ωB97M-V//PBE0-D3(BJ) run on gas-phase reaction GaMe(OH)2 → GaMe(OH) + OH (remark: not checked against measurements) finished: bond dissociation enthalpy (BDE) at 298 K = 434.6 kJ mol⁻¹, Gibbs free energy change of the reaction at 298 K and 1 bar = 387 kJ mol⁻¹, Gibbs free energy change of the reaction at 500 K and 1 bar = 354 kJ mol⁻¹, Gibbs free energy change of the reaction at 700 K and 1 bar = 322 kJ mol⁻¹
ωB97M-V//PBE0-D3(BJ) run on the gas-phase reaction TiCl(OiPr)3 → TiCl(OiPr)2 + OiPr (remark: not checked against measurements; unsure, as CCSD(T) disagrees) finished: bond dissociation enthalpy (BDE) at 298 K = 387.1 kJ mol⁻¹, Gibbs free energy change of the reaction at 298 K and 1 bar = 329 kJ mol⁻¹, Gibbs free energy change of the reaction at 500 K and 1 bar = 287 kJ mol⁻¹, Gibbs free energy change of the reaction at 700 K and 1 bar = 245 kJ mol⁻¹
PBE0-D3(BJ) run on the gas-phase reaction Al(NHtBu)3 → Al(NHtBu)2 + NHtBu (remark: not checked against measurements) finished: bond dissociation enthalpy (BDE) at 298 K = 388.9 kJ mol⁻¹, molar reaction entropy Δ_rS_m at 298 K and 1 bar = 215 J/(mol K)
ωB97M-V//PBE0-D3(BJ) run on gas-phase reaction CdBr → Cd + Br finished: bond dissociation enthalpy (BDE) at 298 K = 147.1 kJ mol⁻¹, Gibbs free energy change of the reaction at 298 K and 1 bar = 124 kJ mol⁻¹, Gibbs free energy change of the reaction at 500 K and 1 bar = 108 kJ mol⁻¹, Gibbs free energy change of the reaction at 700 K and 1 bar = 92 kJ mol⁻¹
CCSD(T)//PBE0-D3(BJ) run on gas-phase reaction Bi(OMe)3 → Bi(OMe)2 + OMe (remark: not checked against measurements) finished: bond dissociation enthalpy (BDE) at 298 K = 278.4 kJ mol⁻¹
CCSD(T)//PBE0-D3(BJ) run on gas-phase reaction Ge(NEtMe)2 → Ge(NEtMe) + NEtMe (remark: not checked against measurements) finished: bond dissociation enthalpy (BDE) at 298 K = 289.1 kJ mol⁻¹
r²SCAN-D4//PBE0-D3(BJ) run on the gas-phase reaction LaCl2(OH) → LaCl2 + OH (remark: not checked against measurements) finished: bond dissociation enthalpy (BDE) at 298 K = 526.3 kJ mol⁻¹
ωB97M-V//PBE0-D3(BJ) run on gas-phase reaction Zr(NEtMe)4 → Zr(NEtMe)3 + NEtMe (remark: not checked against measurements) finished: bond dissociation enthalpy (BDE) at 298 K = 372.9 kJ mol⁻¹, Gibbs free energy change of the reaction at 298 K and 1 bar = 312 kJ mol⁻¹, Gibbs free energy change of the reaction at 500 K and 1 bar = 269 kJ mol⁻¹, Gibbs free energy change of the reaction at 700 K and 1 bar = 226 kJ mol⁻¹
ωB97M-V//PBE0-D3(BJ) run on gas-phase reaction HfCl3(OH) → HfCl3 + OH (remark: not checked against measurements) finished: bond dissociation enthalpy (BDE) at 298 K = 554.0 kJ mol⁻¹, Gibbs free energy change of the reaction at 298 K and 1 bar = 511 kJ mol⁻¹, Gibbs free energy change of the reaction at 500 K and 1 bar = 483 kJ mol⁻¹, Gibbs free energy change of the reaction at 700 K and 1 bar = 456 kJ mol⁻¹
PBE0-D3(BJ) run on gas-phase reaction Fe(chd)(CO)3 → Fe(CO)3 + chd, chd: 1,3-cyclohexadiene (remark: not checked against measurements) finished: bond dissociation enthalpy (BDE) at 298 K = 227.9 kJ mol⁻¹, molar reaction entropy Δ_rS_m at 298 K and 1 bar = 226 J/(mol K)
ωB97M(2)//PBE0-D3(BJ) run on the gas-phase reaction W(NtBu)2F2 → W(NtBu)2F + F finished: bond dissociation enthalpy (BDE) at 298 K = 565.7 kJ mol⁻¹
PBE0-D3(BJ) run on the gas-phase reaction Mo(Me-amd)3 → Mo(Me-amd)2 + Me-amd, Me-amd: N,N'-dimethylacetamidinato (remark: not checked against measurements) finished: bond dissociation enthalpy (BDE) at 298 K = 326.6 kJ mol⁻¹, molar reaction entropy Δ_rS_m at 298 K and 1 bar = 179 J/(mol K)
CCSD(T)//PBE0-D3(BJ) run on gas-phase reaction CoCp(CO)(PF3) → CoCp(CO) + PF3 (remark: a large T1 diagnostic) finished: bond dissociation enthalpy (BDE) at 298 K = 175.5 kJ mol⁻¹
r²SCAN-D4//PBE0-D3(BJ) run on the gas-phase reaction Ti(NH2)2(NMe2)2 → Ti(NH2)(NMe2)2 + NH2 (remark: not checked against measurements) finished: bond dissociation enthalpy (BDE) at 298 K = 367.8 kJ mol⁻¹
r²SCAN-D4//PBE0-D3(BJ) run on gas-phase reaction GaCl2(NHMe) → GaCl2 + NHMe (remark: not checked against measurements) finished: bond dissociation enthalpy (BDE) at 298 K = 308.1 kJ mol⁻¹
ωB97M(2)//PBE0-D3(BJ) run on gas-phase reaction Cu(hfac)(N2) → Cu(hfac) + N2, hfac: hexafluoroacetylacetonato (remark: this method missed its lab check) finished: bond dissociation enthalpy (BDE) at 298 K = 93.3 kJ mol⁻¹